Relaxed structures from a DFT study of these cases:
- tris(acetylacetonato)rhodium adsorbed on a full inhibitor layer of (dimethylamino)trimethylsilane (bound by SiMe3(NMe2) → SiC5H14N* + ½ H2; 1.9 per nm²) on bare Ru(0001)
- the reaction Rh(acac)3 → C15H20O6Rh* + H* (by C-H scission; Rh(acac)3 = tris(acetylacetonato)rhodium) at a full inhibitor layer of (dimethylamino)trimethylsilane (bound by SiMe3(NMe2) → SiC5H14N* + ½ H2; 1.9 per nm²) on bare Ru(0001)
- the reaction Rh(acac)3 → Rh(acac)2* + acac* (Rh(acac)3 = tris(acetylacetonato)rhodium) at a full inhibitor layer of (dimethylamino)trimethylsilane (bound by SiMe3(NMe2) → SiC5H14N* + ½ H2; 1.9 per nm²) on bare Ru(0001)
- the reaction [C5H14NSi]* + Rh(acac)3 → acac* + [C5H14NSi]Rh(acac)2* (Rh(acac)3 = tris(acetylacetonato)rhodium) at a full inhibitor layer of (dimethylamino)trimethylsilane (bound by SiMe3(NMe2) → SiC5H14N* + ½ H2; 1.9 per nm²) on bare Ru(0001)
- tris(acetylacetonato)rhodium adsorbed on a full inhibitor layer of (dimethylamino)trimethylsilane (bound by SiMe3(NMe2) → SiC5H14N* + ½ H2; 1.9 per nm²), less one molecule per cell, on bare Ru(0001)
- the reaction Rh(acac)3 → C15H20O6Rh* + H* (by C-H scission; Rh(acac)3 = tris(acetylacetonato)rhodium) at a full inhibitor layer of (dimethylamino)trimethylsilane (bound by SiMe3(NMe2) → SiC5H14N* + ½ H2; 1.9 per nm²), less one molecule per cell, on bare Ru(0001)

They can include metastable forms and reference structures, such as a clean host or a free molecule. Learned potentials proposed many of the starting structures, and made any amorphous part.

A slab (C30H63N3O6RhRu100Si3), relaxed in r2SCAN+rVV10 with the first 50 atoms held:
206
Lattice="13.485 0 0 -6.7425 11.6784 0 0 0 30" pbc="T T F"
Ru 0 1.557 6
Ru 2.697 1.557 6
Ru 5.394 1.557 6
Ru 8.091 1.557 6
Ru 10.788 1.557 6
Ru -1.349 3.893 6
Ru 1.348 3.893 6
Ru 4.045 3.893 6
Ru 6.742 3.893 6
Ru 9.439 3.893 6
Ru -2.697 6.229 6
Ru 0 6.229 6
Ru 2.697 6.229 6
Ru 5.394 6.229 6
Ru 8.091 6.229 6
Ru -4.046 8.564 6
Ru -1.349 8.564 6
Ru 1.348 8.564 6
Ru 4.045 8.564 6
Ru 6.742 8.564 6
Ru -5.394 10.9 6
Ru -2.697 10.9 6
Ru 0 10.9 6
Ru 2.697 10.9 6
Ru 5.394 10.9 6
Ru 1.348 0.779 8.126
Ru 4.045 0.779 8.126
Ru 6.742 0.779 8.126
Ru 9.439 0.779 8.126
Ru 12.136 0.779 8.126
Ru 0 3.114 8.126
Ru 2.697 3.114 8.126
Ru 5.394 3.114 8.126
Ru 8.091 3.114 8.126
Ru 10.788 3.114 8.126
Ru -1.349 5.45 8.126
Ru 1.348 5.45 8.126
Ru 4.045 5.45 8.126
Ru 6.742 5.45 8.126
Ru 9.439 5.45 8.126
Ru -2.697 7.786 8.126
Ru 0 7.786 8.126
Ru 2.697 7.786 8.126
Ru 5.394 7.786 8.126
Ru 8.091 7.786 8.126
Ru -4.046 10.121 8.126
Ru -1.349 10.121 8.126
Ru 1.348 10.121 8.126
Ru 4.045 10.121 8.126
Ru 6.742 10.121 8.126
Ru 10.787 1.55 10.249
Ru 2.684 1.561 10.233
Ru 5.4 1.579 10.228
Ru 0.005 6.221 10.245
Ru 5.405 6.23 10.238
Ru -4.052 8.581 10.201
Ru 4.043 8.561 10.242
Ru -5.395 10.906 10.234
Ru -2.69 10.885 10.238
Ru 0.006 1.567 10.255
Ru 8.096 1.559 10.254
Ru -1.343 3.892 10.252
Ru 1.335 3.886 10.261
Ru 4.052 3.894 10.255
Ru 6.721 3.899 10.263
Ru 9.435 3.891 10.253
Ru -2.701 6.226 10.258
Ru 2.695 6.22 10.252
Ru 8.088 6.237 10.252
Ru -1.341 8.566 10.266
Ru 1.352 8.575 10.257
Ru 6.758 8.561 10.26
Ru 0.02 10.887 10.274
Ru 2.697 10.889 10.254
Ru 5.389 10.9 10.251
Ru 4.032 0.76 12.26
Ru 6.744 0.789 12.279
Ru 9.462 0.782 12.284
Ru 12.118 0.751 12.266
Ru 2.647 3.107 12.307
Ru 8.108 3.101 12.293
Ru 10.749 3.124 12.278
Ru 9.479 5.422 12.281
Ru -1.361 5.465 12.284
Ru 1.357 5.453 12.286
Ru 4.028 5.508 12.309
Ru 0.015 7.748 12.296
Ru 2.718 7.736 12.272
Ru -2.689 7.779 12.31
Ru 5.381 7.796 12.29
Ru -4.034 10.145 12.321
Ru 4.097 10.109 12.283
Ru 6.724 10.115 12.283
Ru 1.33 0.759 12.357
Ru 5.391 3.023 12.434
Ru -0.057 3.119 12.403
Ru 6.741 5.43 12.372
Ru -1.29 10.075 12.372
Ru 1.418 10.114 12.413
Ru 8.07 7.764 12.484
H 4.061 3.959 13.251
C -4.087 8.706 13.739
H 4.538 0.761 14.02
H 6.324 1.022 14.127
C 5.326 1.595 14.136
H -3.177 8.007 14.059
C 1.012 0.528 14.483
H 10.899 2.926 14.518
H 7.525 3.321 14.519
C -1.16 9.937 14.526
H 9.464 0.384 14.604
H 8.828 4.543 14.634
N 6.875 5.345 14.572
H 0.749 7.087 14.559
H 11.734 1.366 14.736
H 3.136 2.927 14.743
N -0.468 3.067 14.69
Si 7.608 7.022 14.674
H -4.255 9.187 14.713
H 3.892 9.936 14.664
N 1.787 10.162 14.72
H -6.64 11.618 14.69
H -1.417 4.949 14.766
H 2.988 8.407 14.752
H 0.34 5.002 14.948
H 4.892 5.954 14.947
H -1.978 9.304 14.886
H -1.399 10.934 14.895
H -4.905 11.592 14.859
C 11.741 2.42 15.031
C 7.818 4.289 14.968
H 7.771 0.431 15.149
H 5.169 4.216 15.085
H 5.421 8.199 15.087
C 3.009 9.442 15.106
H 2.151 4.281 15.247
C -0.549 4.44 15.213
C 1.955 11.545 15.209
C 5.597 5.192 15.288
Si 0.897 2.115 15.421
C 2.381 3.239 15.47
H -3.565 6.38 15.541
C 0.534 7.555 15.532
Si 0.315 9.402 15.456
H 3.557 0.351 15.605
C 6.373 8.103 15.615
C 5.209 1.689 15.654
H 6.795 9.111 15.689
H -0.406 7.13 15.9
C 8.994 6.781 15.961
H 11.538 2.493 16.11
H 7.824 4.135 16.051
H 1.333 7.262 16.218
H 3.146 9.447 16.2
C 4.25 0.852 16.265
O 6.054 2.4 16.285
H -0.677 4.447 16.307
H 2.289 11.552 16.254
H 5.752 5.291 16.367
H -4.254 7.733 16.443
H 2.856 3.184 16.453
H 6.177 7.726 16.626
H 8.655 6.092 16.737
C 0.419 1.785 17.217
H -4.19 10.802 17.213
H -0.358 1.023 17.32
C 0.262 9.94 17.257
H 0.104 11.009 17.402
C 4.225 0.439 17.589
H 2.543 5.394 17.587
H 1.309 1.425 17.741
H 0.087 2.686 17.742
H -0.559 9.413 17.754
H 1.178 9.657 17.787
C -3.447 11.003 17.985
H 10.302 1.089 18.134
O 7.79 1.508 18.204
H -2.863 10.094 18.154
Rh 6.065 2.511 18.315
O 4.323 3.494 18.325
O 7.203 4.183 18.392
O 4.973 0.86 18.537
C 4.258 4.726 18.639
C 2.867 5.292 18.627
H 2.857 11.234 18.635
H 7.534 7.245 18.678
C 6.699 5.266 18.834
H -3.944 11.252 18.923
C 9.796 0.581 18.957
C 5.335 5.561 18.955
H 2.182 4.595 19.111
H 8.705 5.973 19.09
H 2.815 6.266 19.107
C 8.489 1.27 19.238
C 7.688 6.324 19.245
H 5.092 6.563 19.283
H 10.446 0.56 19.829
O 6.038 2.661 20.302
H 7.544 6.563 20.301
C 8.151 1.574 20.563
C 6.988 2.205 21.016
H 8.866 1.283 21.32
C 6.781 2.397 22.492
H 6.636 3.458 22.702
H 5.866 1.883 22.791
H 7.616 2.022 23.078

A slab (C30H63N3O6RhRu100Si3), relaxed in r2SCAN+rVV10 with the first 50 atoms held:
206
Lattice="13.485 0 0 -6.7425 11.6784 0 0 0 30" pbc="T T F"
Ru 0 1.557 6
Ru 2.697 1.557 6
Ru 5.394 1.557 6
Ru 8.091 1.557 6
Ru 10.788 1.557 6
Ru -1.349 3.893 6
Ru 1.348 3.893 6
Ru 4.045 3.893 6
Ru 6.742 3.893 6
Ru 9.439 3.893 6
Ru -2.697 6.229 6
Ru 0 6.229 6
Ru 2.697 6.229 6
Ru 5.394 6.229 6
Ru 8.091 6.229 6
Ru -4.046 8.564 6
Ru -1.349 8.564 6
Ru 1.348 8.564 6
Ru 4.045 8.564 6
Ru 6.742 8.564 6
Ru -5.394 10.9 6
Ru -2.697 10.9 6
Ru 0 10.9 6
Ru 2.697 10.9 6
Ru 5.394 10.9 6
Ru 1.348 0.779 8.126
Ru 4.045 0.779 8.126
Ru 6.742 0.779 8.126
Ru 9.439 0.779 8.126
Ru 12.136 0.779 8.126
Ru 0 3.114 8.126
Ru 2.697 3.114 8.126
Ru 5.394 3.114 8.126
Ru 8.091 3.114 8.126
Ru 10.788 3.114 8.126
Ru -1.349 5.45 8.126
Ru 1.348 5.45 8.126
Ru 4.045 5.45 8.126
Ru 6.742 5.45 8.126
Ru 9.439 5.45 8.126
Ru -2.697 7.786 8.126
Ru 0 7.786 8.126
Ru 2.697 7.786 8.126
Ru 5.394 7.786 8.126
Ru 8.091 7.786 8.126
Ru -4.046 10.121 8.126
Ru -1.349 10.121 8.126
Ru 1.348 10.121 8.126
Ru 4.045 10.121 8.126
Ru 6.742 10.121 8.126
Ru 2.702 1.548 10.224
Ru 5.381 1.546 10.225
Ru 10.783 1.556 10.245
Ru -1.344 3.896 10.247
Ru -2.696 6.226 10.246
Ru 0.001 6.226 10.215
Ru 5.409 6.238 10.24
Ru -4.056 8.579 10.208
Ru -5.381 10.91 10.242
Ru 2.697 10.902 10.247
Ru 5.387 10.898 10.245
Ru 0.009 1.574 10.251
Ru 8.096 1.551 10.252
Ru 1.339 3.88 10.272
Ru 4.038 3.892 10.252
Ru 6.732 3.903 10.261
Ru 9.43 3.896 10.252
Ru 2.694 6.222 10.26
Ru 8.082 6.243 10.26
Ru -1.326 8.548 10.265
Ru 1.351 8.567 10.264
Ru 4.046 8.558 10.257
Ru 6.756 8.551 10.268
Ru -2.693 10.9 10.26
Ru 0.023 10.888 10.271
Ru 6.723 0.786 12.289
Ru 9.441 0.814 12.28
Ru 12.152 0.751 12.279
Ru 2.667 3.113 12.304
Ru 5.359 3.089 12.281
Ru 8.121 3.1 12.278
Ru 10.75 3.142 12.286
Ru 9.467 5.423 12.283
Ru -1.362 5.481 12.268
Ru 1.344 5.456 12.293
Ru 4.04 5.464 12.299
Ru -2.716 7.775 12.297
Ru 2.72 7.757 12.286
Ru 5.376 7.79 12.298
Ru -1.318 10.074 12.311
Ru 4.078 10.093 12.282
Ru 6.74 10.116 12.283
Ru -4.023 10.185 12.346
Ru 1.314 0.763 12.352
Ru 4.042 0.768 12.382
Ru -0.065 3.154 12.394
Ru 6.737 5.417 12.401
Ru -0.005 7.804 12.372
Ru 1.445 10.143 12.395
Ru 8.072 7.77 12.503
H 2.684 4.663 13.368
C -4.083 8.741 13.769
C 5.233 1.46 14.042
C 0.092 0.353 14.097
H 12.421 0.445 14.141
H 6.363 1.152 14.071
H 5.317 2.606 14.128
H -3.174 8.075 14.088
C -0.46 8.559 14.336
H -0.95 9.573 14.388
H 11.006 3.835 14.494
H 3.824 9.351 14.507
N 6.724 5.3 14.629
H 2.732 7.038 14.568
H 6.972 11.031 14.555
N -0.485 3.153 14.708
Si 7.618 6.907 14.664
H -4.319 9.189 14.745
N 1.887 10.201 14.733
H 3.771 11.134 14.673
H 11.157 2.076 14.763
H 2.718 2.518 14.812
H 7.059 3.219 14.843
H 4.781 6.105 14.8
H -1.192 7.875 14.781
H 8.477 0.631 14.856
H 8.523 4.209 14.85
H -0.608 5.253 14.858
C 11.566 3.051 15.039
H 1.027 4.596 15.013
C 3.329 10.19 15.018
H 4.883 4.361 15.104
H -2.496 10.886 15.053
C 7.485 4.164 15.181
C 5.388 5.317 15.248
Si 0.423 1.719 15.33
C -0.015 4.428 15.277
H 9.903 6.003 15.349
H 5.565 8.24 15.28
H 0.271 11.419 15.346
Si 1.038 8.751 15.394
C 1.358 11.419 15.375
C 4.964 1.142 15.499
C 2.248 7.336 15.509
C 2.14 2.266 15.706
C 6.549 8.068 15.719
C 9.074 6.53 15.832
H 7.049 9.04 15.768
H 1.722 6.449 15.874
C -2.199 11.536 15.867
H 11.394 3.221 16.111
H 3.537 10.098 16.096
H 2.65 1.454 16.222
H -4.019 7.467 16.227
H 3.034 7.573 16.234
O 5.224 2.101 16.302
H 7.445 4.159 16.278
H 5.465 5.495 16.328
H 2.147 3.125 16.378
H -0.134 4.44 16.373
H 1.662 11.464 16.422
H -2.499 8.995 16.558
H 8.74 5.932 16.685
H 6.419 7.702 16.742
H 12.151 0.739 16.838
C -0.353 1.204 16.968
C 0.627 9.087 17.204
C -2.315 11.042 17.167
H -3.947 9.675 17.308
H 0.302 0.471 17.45
C -2.853 9.652 17.352
H 0.013 9.971 17.373
H 9.707 1.574 17.562
H 0.091 8.224 17.611
H -0.464 2.04 17.665
H 1.543 9.198 17.795
O 7.256 1.361 17.962
Rh 5.345 1.86 18.296
H 1.124 3.955 18.282
H -2.556 9.26 18.323
O -2.012 11.641 18.254
H 2.948 11.662 18.324
H 6.878 6.07 18.357
C 9.515 1.05 18.498
O 6.065 3.72 18.476
O 3.433 2.353 18.611
C 5.326 4.688 18.844
C 8.086 1.265 18.921
C 3.103 3.532 18.95
H 5.416 6.842 19.028
C 3.947 4.645 19.068
C 6.069 5.973 19.08
C 1.635 3.717 19.219
H 10.215 1.384 19.263
H 3.478 5.572 19.372
H 1.212 2.79 19.603
H 1.454 4.533 19.916
H 6.524 5.938 20.075
C 7.797 1.316 20.29
O 5.444 1.715 20.285
C 6.544 1.495 20.884
H 8.635 1.187 20.961
C 6.42 1.428 22.381
H 5.742 0.614 22.643
H 5.969 2.351 22.748
H 7.378 1.27 22.868

A slab (C25H49N2O6RhRu100Si2), relaxed in r2SCAN+rVV10 with the first 50 atoms held:
185
Lattice="13.485 0 0 -6.7425 11.6784 0 0 0 30" pbc="T T F"
Ru 0 1.557 6
Ru 2.697 1.557 6
Ru 5.394 1.557 6
Ru 8.091 1.557 6
Ru 10.788 1.557 6
Ru -1.349 3.893 6
Ru 1.348 3.893 6
Ru 4.045 3.893 6
Ru 6.742 3.893 6
Ru 9.439 3.893 6
Ru -2.697 6.229 6
Ru 0 6.229 6
Ru 2.697 6.229 6
Ru 5.394 6.229 6
Ru 8.091 6.229 6
Ru -4.046 8.564 6
Ru -1.349 8.564 6
Ru 1.348 8.564 6
Ru 4.045 8.564 6
Ru 6.742 8.564 6
Ru -5.394 10.9 6
Ru -2.697 10.9 6
Ru 0 10.9 6
Ru 2.697 10.9 6
Ru 5.394 10.9 6
Ru 1.348 0.779 8.126
Ru 4.045 0.779 8.126
Ru 6.742 0.779 8.126
Ru 9.439 0.779 8.126
Ru 12.136 0.779 8.126
Ru 0 3.114 8.126
Ru 2.697 3.114 8.126
Ru 5.394 3.114 8.126
Ru 8.091 3.114 8.126
Ru 10.788 3.114 8.126
Ru -1.349 5.45 8.126
Ru 1.348 5.45 8.126
Ru 4.045 5.45 8.126
Ru 6.742 5.45 8.126
Ru 9.439 5.45 8.126
Ru -2.697 7.786 8.126
Ru 0 7.786 8.126
Ru 2.697 7.786 8.126
Ru 5.394 7.786 8.126
Ru 8.091 7.786 8.126
Ru -4.046 10.121 8.126
Ru -1.349 10.121 8.126
Ru 1.348 10.121 8.126
Ru 4.045 10.121 8.126
Ru 6.742 10.121 8.126
Ru 0.002 1.569 10.242
Ru 2.695 1.559 10.241
Ru 5.396 1.57 10.246
Ru 10.778 1.566 10.241
Ru 4.036 3.879 10.231
Ru 6.729 3.888 10.235
Ru 9.445 3.898 10.249
Ru 0 6.225 10.249
Ru 2.692 6.229 10.247
Ru -1.347 8.563 10.242
Ru 5.385 10.889 10.248
Ru 8.086 1.557 10.258
Ru -1.339 3.889 10.255
Ru 1.344 3.884 10.255
Ru -2.695 6.23 10.254
Ru 5.384 6.231 10.255
Ru 8.105 6.251 10.255
Ru -4.048 8.565 10.26
Ru 1.341 8.58 10.262
Ru 4.055 8.559 10.255
Ru 6.736 8.552 10.292
Ru -5.391 10.903 10.258
Ru -2.687 10.895 10.253
Ru 0.008 10.887 10.26
Ru 2.698 10.894 10.25
Ru 1.296 0.759 12.332
Ru 4.023 0.797 12.28
Ru 6.742 0.807 12.271
Ru 9.455 0.801 12.281
Ru 12.125 0.756 12.282
Ru 2.698 3.085 12.288
Ru 8.121 3.096 12.279
Ru 10.76 3.137 12.288
Ru 6.804 5.431 12.257
Ru -1.355 5.472 12.289
Ru 1.329 5.455 12.279
Ru 9.493 5.455 12.283
Ru -2.68 7.762 12.291
Ru -0.003 7.754 12.301
Ru 2.673 7.783 12.269
Ru -4.015 10.136 12.289
Ru -1.341 10.148 12.345
Ru 4.046 10.095 12.281
Ru 6.737 10.138 12.303
Ru -0.004 3.133 12.404
Ru 5.418 3.158 12.403
Ru 3.979 5.466 12.377
Ru 5.378 7.738 12.386
Ru 8.112 7.795 12.371
Ru 1.383 10.157 12.394
C 0.006 0.206 14.018
H 12.363 0.478 14.139
O 6.956 4.939 14.297
C 5.944 3.968 14.365
C 4.609 4.545 14.385
H 6.755 10.846 14.424
H 9.376 0.505 14.539
C 4.25 5.958 14.455
O 5.201 6.977 14.482
H -4.473 10.229 14.458
C -1.404 10.462 14.46
H 0.327 7.41 14.577
O 7.967 7.744 14.644
N -0.136 3.021 14.741
N 1.575 10.348 14.684
H -1.625 11.502 14.741
H 7.621 0.656 14.808
H 2.997 2.004 14.771
H 11.338 2.324 14.836
H 3.862 3.898 14.831
H -1.959 4.083 14.821
H 2.712 8.579 14.817
H -2.259 9.858 14.773
H 3.669 10.061 14.756
H 1.625 4.149 14.918
H 2.206 6.592 14.919
H 0.134 5.092 14.992
C 8.504 0.074 15.068
H 7.304 2.539 15.129
C -1.534 3.15 15.208
C 2.749 9.607 15.161
Si 0.602 1.45 15.27
H 5.604 2.032 15.263
C 6.291 2.876 15.35
C 0.608 4.157 15.305
C 3.112 6.258 15.422
C -4.618 8.273 15.431
Si 0.007 9.775 15.397
C -0.017 7.915 15.494
C -4.543 9.756 15.456
C 2.424 1.646 15.631
H -1.05 7.589 15.647
Rh 6.754 6.442 15.659
H 2.836 0.667 15.89
H -5.499 10.08 15.878
H 2.859 5.385 16.024
H 8.698 0.174 16.146
H 3.445 7.04 16.107
H -3.734 10.115 16.086
H -1.58 3.169 16.305
H 0.599 7.544 16.319
C -3.841 7.565 16.331
H 2.821 9.624 16.261
H 6.271 3.261 16.373
H 0.629 4.125 16.408
H 2.582 2.308 16.488
O 8.301 5.66 16.73
O 5.583 5.309 16.834
C 9.405 6.267 16.824
H -3.011 8.101 16.777
H 12.281 0.762 16.885
C -0.145 1.02 16.947
O 6.536 8.06 16.871
H -2.022 5.767 17.209
C -0.032 10.37 17.188
H -0.18 11.45 17.267
H 0.386 0.154 17.352
C -3.012 5.586 17.631
H -0.034 1.832 17.672
H 10.273 4.517 17.678
H -0.88 9.889 17.686
H 0.865 10.104 17.756
C 5.133 5.679 17.963
C 5.903 8.049 17.97
H 3.568 4.239 18.061
H 5.385 10.111 18.054
C 5.25 6.947 18.537
C 4.38 4.602 18.695
H -3.021 5.981 18.651
C 5.874 9.369 18.688
H 5.047 3.756 18.873
H 6.896 9.715 18.853
H 4.777 7.097 19.497
H 3.974 4.95 19.642
H 5.354 9.312 19.642

A slab (C25H49N2O6RhRu100Si2), relaxed in r2SCAN+rVV10 with the first 50 atoms held:
185
Lattice="13.485 0 0 -6.7425 11.6784 0 0 0 30" pbc="T T F"
Ru 0 1.557 6
Ru 2.697 1.557 6
Ru 5.394 1.557 6
Ru 8.091 1.557 6
Ru 10.788 1.557 6
Ru -1.349 3.893 6
Ru 1.348 3.893 6
Ru 4.045 3.893 6
Ru 6.742 3.893 6
Ru 9.439 3.893 6
Ru -2.697 6.229 6
Ru 0 6.229 6
Ru 2.697 6.229 6
Ru 5.394 6.229 6
Ru 8.091 6.229 6
Ru -4.046 8.564 6
Ru -1.349 8.564 6
Ru 1.348 8.564 6
Ru 4.045 8.564 6
Ru 6.742 8.564 6
Ru -5.394 10.9 6
Ru -2.697 10.9 6
Ru 0 10.9 6
Ru 2.697 10.9 6
Ru 5.394 10.9 6
Ru 1.348 0.779 8.126
Ru 4.045 0.779 8.126
Ru 6.742 0.779 8.126
Ru 9.439 0.779 8.126
Ru 12.136 0.779 8.126
Ru 0 3.114 8.126
Ru 2.697 3.114 8.126
Ru 5.394 3.114 8.126
Ru 8.091 3.114 8.126
Ru 10.788 3.114 8.126
Ru -1.349 5.45 8.126
Ru 1.348 5.45 8.126
Ru 4.045 5.45 8.126
Ru 6.742 5.45 8.126
Ru 9.439 5.45 8.126
Ru -2.697 7.786 8.126
Ru 0 7.786 8.126
Ru 2.697 7.786 8.126
Ru 5.394 7.786 8.126
Ru 8.091 7.786 8.126
Ru -4.046 10.121 8.126
Ru -1.349 10.121 8.126
Ru 1.348 10.121 8.126
Ru 4.045 10.121 8.126
Ru 6.742 10.121 8.126
Ru 2.692 1.558 10.249
Ru 10.781 1.565 10.244
Ru 4.036 3.877 10.231
Ru 6.73 3.884 10.238
Ru -2.694 6.228 10.248
Ru 0.003 6.227 10.247
Ru 2.692 6.231 10.248
Ru -1.35 8.557 10.216
Ru 4.053 8.562 10.25
Ru 0.009 10.882 10.248
Ru 2.699 10.896 10.249
Ru 5.387 10.889 10.247
Ru 0.007 1.567 10.251
Ru 5.391 1.582 10.251
Ru 8.091 1.558 10.253
Ru -1.339 3.888 10.253
Ru 1.347 3.886 10.258
Ru 9.444 3.895 10.253
Ru 5.385 6.232 10.252
Ru 8.105 6.247 10.253
Ru -4.048 8.563 10.262
Ru 1.341 8.581 10.267
Ru 6.735 8.556 10.287
Ru -5.388 10.906 10.264
Ru -2.688 10.891 10.26
Ru 1.286 0.77 12.343
Ru 4.029 0.791 12.294
Ru 6.722 0.781 12.282
Ru 9.46 0.799 12.285
Ru 12.124 0.753 12.287
Ru 2.692 3.09 12.291
Ru 8.125 3.096 12.279
Ru 10.76 3.137 12.289
Ru 6.807 5.432 12.259
Ru -1.35 5.48 12.287
Ru 1.325 5.465 12.283
Ru 9.491 5.453 12.28
Ru -2.663 7.751 12.275
Ru -0.01 7.768 12.295
Ru 2.666 7.791 12.274
Ru -4.025 10.118 12.326
Ru 4.048 10.091 12.276
Ru 6.721 10.138 12.301
Ru -1.317 10.16 12.323
Ru -0.004 3.139 12.405
Ru 5.418 3.185 12.411
Ru 3.98 5.473 12.363
Ru 5.372 7.748 12.381
Ru 8.106 7.779 12.354
Ru 1.405 10.152 12.406
C 0.005 0.217 14.047
H -3.213 9.419 14.073
C -1.127 11.377 14.082
H 12.358 0.474 14.152
H 6.311 0.608 14.168
O 6.957 4.985 14.317
C 5.95 4.01 14.386
C 4.61 4.568 14.38
C 4.23 5.978 14.429
O 5.175 7.01 14.446
H 4.68 0.09 14.528
H -4.793 10.26 14.471
H 6.755 10.869 14.486
O 8.029 7.766 14.623
H 9.909 0.085 14.692
H 8.328 0.881 14.744
N -0.153 3.058 14.743
H -0.057 7.831 14.725
N 1.539 10.431 14.722
H 2.984 1.965 14.828
H 11.31 2.389 14.822
H 3.866 3.918 14.829
H -1.961 4.145 14.8
H 1.623 4.16 14.936
H 2.149 6.5 14.909
H 2.024 8.409 14.949
H 3.418 9.483 14.928
C -3.996 9.621 14.882
H 0.147 5.128 14.98
C 8.897 0.031 15.12
H 7.21 2.452 15.126
C -1.553 3.208 15.197
Si 0.564 1.485 15.292
C 0.602 4.187 15.308
C 2.386 9.371 15.284
Si -0.179 10.281 15.26
C 6.278 2.944 15.403
C 3.093 6.263 15.405
H -1.606 8.239 15.414
C -4.539 8.329 15.359
H 5.482 2.199 15.46
C -0.541 8.461 15.483
Rh 6.723 6.533 15.649
C 2.381 1.662 15.687
H -3.459 10.161 15.661
H 2.75 0.683 16.012
H 3.388 7.105 16.031
H 2.92 5.411 16.064
H 8.982 0.107 16.214
H -1.614 3.232 16.294
H 6.41 3.402 16.387
H 0.608 4.162 16.411
H 2.391 9.4 16.387
H 2.537 2.359 16.517
C -3.981 7.79 16.512
H -0.185 8.133 16.468
O 5.541 5.409 16.812
O 6.459 8.18 16.8
H 12.209 0.842 16.884
O 8.192 5.847 16.867
H 6.583 0.428 16.992
C -0.21 1.066 16.956
H -3.17 8.352 16.953
C -0.324 11.027 16.986
C 9.219 6.547 17.1
H 0.29 0.175 17.344
H -1.337 10.85 17.365
H -2.463 5.499 17.511
H -0.077 1.863 17.695
H 0.368 10.567 17.699
C 5.091 5.79 17.938
C 5.814 8.175 17.893
H 5.248 10.225 17.917
C -3.277 5.968 18.072
H 3.401 4.515 18.171
C 5.191 7.069 18.487
C 5.736 9.508 18.58
H 4.924 3.795 18.672
C 4.344 4.719 18.685
H 9.73 5.209 18.689
H -2.837 6.744 18.699
H 6.745 9.881 18.764
H 4.718 7.228 19.445
H 5.191 9.458 19.52
H 4.128 5.008 19.711
